First-principles data

ordered Zr$_{0.5}$Ti$_{0.5}$ (P-6m2) was studied in r²SCAN, where its root-mean-square Fermi velocity equals 3.64 10⁵ m/s, its plasma frequency along a equals 3.85 eV, its plasma frequency along b equals 3.85 eV and its plasma frequency along c equals 3.60 eV.